With DFT-PBEsol, we obtain for Fe2 Ge1 Sn1 [#225] a formation energy of 0.1 eV per atom.

Calculations on NiAuIn2 [P-3m1] with RPA@r2SCAN yield a formation energy of -0.2 eV per atom.

Calculations on Cu2 Mg1 Pd3 [#164] with WC yield a formation energy of -0.2 eV per atom.

Calculations on N6 Ru3 Ta2 V1 [#187] with PET-OMat-S (machine-learned potential) yield a formation energy of -0.1 eV per atom.

With r2SCAN+rVV10, we obtain for Ga1 Ni3 Zn3 [#166] a formation energy of -0.2 eV per atom.

With DFT (LDA), we obtain for ZnTlAlSeTe3 [P1] a formation energy of -0.3 eV per atom.

With SevenNet-l3i5 (machine-learned potential), we obtain for Sc1 Y1 Zr1 [#156] a formation energy of 0.1 eV per atom.

Calculations on Ba1 I1 Na1 O6 Sr1 [#146] with MACE-MPA-0 (machine-learned potential) yield a formation energy of -1.8 eV per atom.

With DFT-HSE06, we obtain for SrRh2B2N [I4/mmm] a formation energy of -0.9 eV per atom.

With PET-OMat-S+D3(BJ) (machine-learned potential), we obtain for LiYPtPb [F-43m] a formation energy of -0.8 eV per atom.

Calculations on SrPtP2 [P2/m] with DFT-r2SCAN yield a formation energy of -1.0 eV per atom.

With MS0, we obtain for Al4 Ni5 Ta1 [#123] a formation energy of -0.6 eV per atom.

Calculations on Hf2 Mg2 Ti1 [#139] with DFT-PBEsol yield a formation energy of 0.0 eV per atom.

With DFT-PBEsol, we obtain for As4 Be5 Ca1 [#164] a formation energy of -0.3 eV per atom.

With rev-vdW-DF2, we obtain for Ge5 Si1 Sn4 [#160] a formation energy of 0.1 eV per atom.

With PET-OMat-S (machine-learned potential), we obtain for Ag1 In1 Pt2 [#123] a formation energy of -0.3 eV per atom.